Calculated properties

| Crystal | Symmetry | System | Functional | Remark | Compression modulus [GPa] |
|---|---|---|---|---|---|
| tetragonal Fe2CrScC | P4/mmm, No. 123 | - | PET-OMat-S (machine-learned potential) | - | 153 |
| orthorhombic Al6Ti5 | Cmmm, No. 65 | - | MACE-MPA-0 (machine-learned potential) | - | 128 |
| L10 RhV | - | - | DFT (PBEsol) | - | 259 |
| tetragonal SnInCu2Ag2Sc2 | P-4m2, No. 115 | - | PET-MAD-S 1.6 (machine-learned potential) | - | 88 |
| rhombohedral CuRbF6 | R-3, No. 148 | - | DFT (PBEsol) | - | 14 |
| cubic chromium monocarbide | Fm-3m, No. 225 | - | DFT-LDA | doubtful | 385 |
| tetragonal Zr3C2 | P4/mbm, No. 127 | - | DFT (PBEsol) | - | 182 |
| orthorhombic WVB4 | Pmmm, No. 47 | - | HSE06 hybrid DFT | - | 334 |
| orthorhombic Al2MgTe4 | Ama2, No. 40 | on the lattice of MgGa2Te4 | MACE-MPA-0 (machine-learned potential) | - | 30 |
| cubic ZnBa2SeO6 | Fm-3m, No. 225 | - | vdW-DF3-opt2 | - | 125 |
| cubic AgMo | Pm-3m, No. 221 | - | EAM (force field) | - | 218 |
| tetragonal B2AsN | P-4m2, No. 115 | - | r2SCAN meta-GGA | - | 216 |
| trigonal AlGa2As2Sb | P3m1, No. 156 | - | r2SCAN meta-GGA | - | 64 |
| orthorhombic gallium vanadate | Cmmm, No. 65 | on the lattice of GaTaO4 | DFT (PBEsol) | - | 111 |
| tetragonal Cu6AgPt | P4/mmm, No. 123 | - | DFT (PBEsol) | - | 173 |
| monoclinic TiHf2Si2 | C2/m, No. 12 | - | DFT (PBEsol) | - | 148 |
| ZrNbSi2P2 | P4mm | - | PET-OMAD-S (machine-learned potential) | - | 144 |
| delafossite copper scandium oxide | R-3m, No. 166 | - | r2SCAN meta-GGA | - | 150 |
| tetragonal SnZn3Ru4 | I4/mmm, No. 139 | - | HSE06 hybrid DFT | - | 203 |
| cubic PtGaV6 | Pm-3, No. 200 | - | MACE-MPA-0 (machine-learned potential) | - | 153 |
| trigonal MgHg2SeTe2 | P3m1, No. 156 | on the lattice of Hg2CdSeTe2 | r2SCAN meta-GGA | - | 37 |
| cubic IrRbCs2O6 | Fm-3m, No. 225 | - | DFT (PBEsol) | - | 38 |
| LiSeO4 | P-1 | - | MACE-MPA-0+D3(BJ) (machine-learned potential) | - | 41 |
| tetragonal Ga2NbTi2 | P4/mbm, No. 127 | - | PET-OMat-S (machine-learned potential) | - | 130 |
| tetragonal IrSr2H5 | I4mm, No. 107 | - | MACE-MPA-0 (machine-learned potential) | - | 48 |
| Co2NiIn | P4/mmm | - | DFT (PBEsol) | - | 179 |
| monoclinic V2WTaC4 | C2/m, No. 12 | - | r2SCAN meta-GGA | - | 325 |
| Ti2CoPtSi2 | R3m | - | r2SCAN meta-GGA | - | 162 |
| monoclinic PtHfS2Se2 | Cm, No. 8 | - | optB88-vdW | - | 38 |
| tetragonal RuFeCe2Si2 | P-4m2, No. 115 | - | MACE-MPA-0 (machine-learned potential) | - | 60 |
| tetragonal Ni2PdTiGe2 | P4mm, No. 99 | - | PET-OMat-S (machine-learned potential) | - | 151 |
| monoclinic Ni7Al | P2/m, No. 10 | - | SevenNet-0 (machine-learned potential) | - | 211 |